Simulation summary

Task: estimate the GGA-PBEsol result for In3CrNi2O6 (space group C2/m).
Answer: net spin moment 0.41 μ_B/atom

Q: What does HSE06 hybrid DFT give for Cr<sub>2</sub>La<sub>2</sub>O<sub>3</sub>Se<sub>2</sub> (space group I4/mmm, no. 139) (cell parameters taken from La<sub>2</sub>Cr<sub>2</sub>O<sub>3</sub>S<sub>2</sub>)?
A: The net spin moment is 0.89 μ_B/atom.

Task: estimate the r²SCAN+rVV10 result for 1T-vanadium(IV) telluride (under biaxial strain of -3% in the (0001) plane).
Answer: net spin moment 0.45 μ_B/atom

Q: What does r2SCAN meta-GGA give for PdCo<sub>5</sub> (space group P-3m1, no. 164) (external pressure of 15 GPa)?
A: The net spin moment is 1.57 μ_B/atom.

Task: estimate the optB86b-vdW result for Ni<sub>2</sub>CoY<sub>3</sub> (space group P4/mmm, no. 123).
Answer: net spin moment 0.08 μ_B/atom

Task: estimate the r²SCAN+rVV10 result for Fe<sub>3</sub>Ge (space group Pm-3n, no. 223).
Answer: net spin moment 2.00 μ_B/atom
Experimentally, Fe3Ge (Ni3Sn type, P63/mmc) has a saturation moment per atom of 1.43 μB.

Task: estimate the optB88-vdW result for Fe<sub>2</sub>Nb (space group I4/mmm, no. 139).
Answer: net spin moment 1.17 μ_B/atom

Q: What does GGA-PBEsol give for RhMnF<sub>6</sub> (space group R-3, no. 148) (cell parameters taken from CoRhF<sub>6</sub>)?
A: The net spin moment is 0.50 μ_B/atom.

Q: What does HSE06 hybrid DFT give for NiCr<sub>2</sub> (space group Fd-3m, no. 227) (cell parameters taken from Cr<sub>2</sub>Ir)?
A: The net spin moment is 0.37 μ_B/atom.

Task: estimate the HSE06 hybrid DFT result for HgMnCl<sub>2</sub> (space group C2/m, no. 12) (under biaxial strain of +2.4% in the (010) plane) (remark: doubtful: it relaxed to a cell whose proportions differ from the given one's by over 8%).
Answer: net spin moment 0.00 μ_B/atom

Q: What does r2SCAN meta-GGA give for ZnFeCo<sub>2</sub> (space group P4/mmm, no. 123)?
A: The net spin moment is 1.54 μ_B/atom.

Q: What does r2SCAN meta-GGA give for NiSnO<sub>3</sub> (nickel(II) stannate) (space group R-3, no. 148) (uniaxial strain ε = -0.75% along [11-20])?
A: The net spin moment is 0.40 μ_B/atom.

Task: estimate the GGA-PBEsol result for FeO<sub>2</sub> (iron dioxide) (space group P4<sub>2</sub>nm, no. 102).
Answer: net spin moment 0.00 μ_B/atom

Task: estimate the r2SCAN meta-GGA result for Na2CrSnI6 (space group R3).
Answer: net spin moment 0.40 μ_B/atom

Q: What does HSE06 hybrid DFT give for Sr2Li2CoO2S2 (space group I4/mmm) (+1.5% uniaxial strain along [001])?
A: The net spin moment is 0.30 μ_B/atom.

Task: estimate the HSE06 hybrid DFT result for Zn<sub>4</sub>FeMn (space group P4/mmm, no. 123).
Answer: net spin moment 1.17 μ_B/atom